Computed values

Q: What does PET-MAD-S 1.6 (machine-learned potential) give for Hf2ZrNb2N5 [I4mm, No. 107] (+1.6% biaxial strain in the (100) plane, other dimensions held)?
A: The strain-induced change in total energy is 9.483 meV atom⁻¹ and the direction-averaged in-plane stress σ_ip (positive for tension) is 8.035 GPa.

Q: What does GFN1-xTB (tight binding) give for TiVC2 [R-3m] (-2% biaxial strain in the (11-20) plane)?
A: The strain-induced change in total energy is 9.879 meV atom⁻¹ and the direction-averaged in-plane stress σ_ip (positive for tension) is -8.914 GPa.

Task: estimate the MACE-MPA-0 (machine-learned potential) result for IrMn [P4/mmm, No. 123] (+3% uniaxial strain along [110], other dimensions held).
Answer: strain-induced change in total energy 9.060 meV atom⁻¹ and uniaxial stress (tension positive) 6.879 GPa

Q: What does GGA-PBE give for ordered Ga0.75Al0.25As0.5Sb0.5 [R3m, No. 160] (+1.5% biaxial strain in the (0001) plane)?
A: The strain-induced change in total energy is 4.029 meV atom⁻¹ and the direction-averaged in-plane stress σ_ip (positive for tension) is 1.629 GPa.

Task: estimate the GGA-PBE result for Nb5Si3 [P63/mcm] (-3% biaxial strain in the (11-20) plane).
Answer: strain-induced change in total energy 32.33 meV atom⁻¹ and direction-averaged in-plane stress σ_ip (positive for tension) -10.62 GPa

Task: estimate the GGA-PBEsol result for GeSi2O6 [C2, No. 5] (+2% uniaxial strain along [001]).
Answer: strain-induced change in total energy 1.371 meV atom⁻¹ and uniaxial stress (tension positive) 1.756 GPa

Task: estimate the SevenNet-0 (machine-learned potential) result for zinc-blende GaAs [F-43m] (+3% biaxial strain in the (001) plane, other dimensions held).
Answer: strain-induced change in total energy 16.10 meV atom⁻¹ and direction-averaged in-plane stress σ_ip (positive for tension) 3.365 GPa

Q: What does GGA-PBEsol give for D019 Ti3Ga (+4.5% shear strain between [11-20] and [0001])?
A: The strain-induced change in total energy is 5.965 meV atom⁻¹ and the τ_shear is 2.713 GPa.

Task: estimate the PET-MAD-S 1.6+D3(BJ) (machine-learned potential) result for ordered In0.5Ga0.5Se [P3m1, No. 156] (-1.5% uniaxial strain along [11-20]).
Answer: strain-induced change in total energy 1.519 meV atom⁻¹ and uniaxial stress (tension positive) -1.195 GPa

Q: What does EAM (force field) give for FePtPd3Ni3 [P-4m2, No. 115] (+1.5% shear strain between [001] and [100])?
A: The strain-induced change in total energy is 0.721 meV atom⁻¹ and the τ_shear is 1.187 GPa.

Task: estimate the PET-OMat-S+D3(BJ) (machine-learned potential) result for ordered Sb2Se0.5Te2.5 [P1, No. 1] (+2% biaxial strain in the (100) plane).
Answer: strain-induced change in total energy 4.006 meV atom⁻¹ and direction-averaged in-plane stress σ_ip (positive for tension) 0.968 GPa

Q: What does PET-OMAD-S (machine-learned potential) give for β-tridymite SiO2 [P63/mmc] (+1.6% uniaxial strain along [0001], other dimensions held)?
A: The strain-induced change in total energy is 3.358 meV atom⁻¹ and the uniaxial stress (tension positive) is 3.905 GPa.

Task: estimate the GGA-PBE result for GeSiO4 [P21/c] (+1% uniaxial strain along [100]).
Answer: strain-induced change in total energy 0.841 meV atom⁻¹ and uniaxial stress (tension positive) 3.070 GPa

Task: estimate the Stillinger-Weber (force field) result for ordered ZnS0.5Se0.5 [Cm, No. 8] (+1% biaxial strain in the (100) plane, other dimensions held).
Answer: strain-induced change in total energy 2.527 meV atom⁻¹ and direction-averaged in-plane stress σ_ip (positive for tension) 1.864 GPa

Q: What does GGA-PBE give for Pb2HfNbO6 [P4/mmm] (-0.5% uniaxial strain along [001]) (remark: doubtful: it includes the strain energy of another functional's geometry)?
A: The strain-induced change in total energy is 1.744 meV atom⁻¹.

Q: What does MACE-MPA-0 (machine-learned potential) give for CaAgO2 [Cmme] (+1.2% uniaxial strain along [001])?
A: The strain-induced change in total energy is 0.613 meV atom⁻¹ and the uniaxial stress (tension positive) is 1.179 GPa.

Task: estimate the GFN1-xTB (tight binding) result for ordered AlP0.5As0.5 [P3m1, No. 156] (+3% uniaxial strain along [0001]).
Answer: strain-induced change in total energy 6.484 meV atom⁻¹ and uniaxial stress (tension positive) 3.203 GPa

Q: What does PET-MAD-S 1.6+D3(BJ) (machine-learned potential) give for 2H-CuInO2 [P63/mmc] (+1.6% biaxial strain in the (11-20) plane, other dimensions held)?
A: The strain-induced change in total energy is 7.782 meV atom⁻¹ and the direction-averaged in-plane stress σ_ip (positive for tension) is 5.494 GPa.

Task: estimate the PBE+D3(BJ) result for ordered InSe0.5S0.5 [P-3m1, No. 164] (-4.5% biaxial strain in the (0001) plane).
Answer: strain-induced change in total energy 32.36 meV atom⁻¹ and direction-averaged in-plane stress σ_ip (positive for tension) -4.413 GPa

Q: What does GFN1-xTB (tight binding) give for CoNiSi2 [Pmc21, No. 26] (-2.4% biaxial strain in the (001) plane)?
A: The strain-induced change in total energy is 6.912 meV atom⁻¹ and the direction-averaged in-plane stress σ_ip (positive for tension) is -3.559 GPa.

Q: What does SevenNet-l3i5 (machine-learned potential) give for ordered In0.25Ga0.75N [P-4m2, No. 115] (+1.2% biaxial strain in the (001) plane)?
A: The strain-induced change in total energy is 2.196 meV atom⁻¹ and the direction-averaged in-plane stress σ_ip (positive for tension) is 2.251 GPa.

Q: What does PET-OMat-S+D3(BJ) (machine-learned potential) give for Ga3PAsSb [Imm2] (+1% biaxial strain in the (001) plane)?
A: The strain-induced change in total energy is 1.389 meV atom⁻¹ and the direction-averaged in-plane stress σ_ip (positive for tension) is 0.921 GPa.

Q: What does GGA-PBEsol give for cadmium indium selenide [P-42m, No. 111] (+2.25% shear strain between [110] and [001])?
A: The strain-induced change in total energy is 0.966 meV atom⁻¹ and the τ_shear is 0.488 GPa.

Q: What does MACE-MPA-0+D3(BJ) (machine-learned potential) give for Ba2ZrSnO6 [P4/mmm, No. 123] (+3.6% biaxial strain in the (110) plane)?
A: The strain-induced change in total energy is 32.12 meV atom⁻¹ and the direction-averaged in-plane stress σ_ip (positive for tension) is 8.960 GPa.

Task: estimate the GGA-PBE result for ordered In0.5Ga0.25Al0.25Sb [Fmm2, No. 42] (+1.5% biaxial strain in the (001) plane, other dimensions held).
Answer: strain-induced change in total energy 4.013 meV atom⁻¹ and direction-averaged in-plane stress σ_ip (positive for tension) 1.296 GPa

Task: estimate the GGA-PBE result for ScBi2AlO6 [R3, No. 146] (+2% biaxial strain in the (0001) plane).
Answer: strain-induced change in total energy 8.533 meV atom⁻¹ and direction-averaged in-plane stress σ_ip (positive for tension) 5.433 GPa

Q: What does r²SCAN give for MgZn4S5 [R3m] (-1.5% biaxial strain in the (0001) plane)?
A: The strain-induced change in total energy is 4.267 meV atom⁻¹ and the direction-averaged in-plane stress σ_ip (positive for tension) is -2.306 GPa.

Q: What does PET-OMAD-S (machine-learned potential) give for YNi4B [P6/mmm, No. 191] (+3% uniaxial strain along [11-20], other dimensions held)?
A: The strain-induced change in total energy is 8.611 meV atom⁻¹ and the uniaxial stress (tension positive) is 7.096 GPa.

Q: What does PET-OMAD-S (machine-learned potential) give for Hg6ZnSeTe6 [R3m, No. 160] (+2% biaxial strain in the (0001) plane)?
A: The strain-induced change in total energy is 5.895 meV atom⁻¹ and the direction-averaged in-plane stress σ_ip (positive for tension) is 1.391 GPa.

Q: What does PET-OMAD-S (machine-learned potential) give for Re3N [P-6m2, No. 187] (+1% biaxial strain in the (11-20) plane)?
A: The strain-induced change in total energy is 5.367 meV atom⁻¹ and the direction-averaged in-plane stress σ_ip (positive for tension) is 7.122 GPa.

Q: What does PET-OMat-S+D3(BJ) (machine-learned potential) give for Cd5HgS6 [Cm, No. 8] (+1.5% biaxial strain in the (001) plane)?
A: The strain-induced change in total energy is 3.300 meV atom⁻¹ and the direction-averaged in-plane stress σ_ip (positive for tension) is 1.380 GPa.

Task: estimate the PET-OMat-S (machine-learned potential) result for V3CrO8 [C2/m, No. 12] (+1.5% biaxial strain in the (100) plane).
Answer: strain-induced change in total energy 3.266 meV atom⁻¹ and direction-averaged in-plane stress σ_ip (positive for tension) 3.372 GPa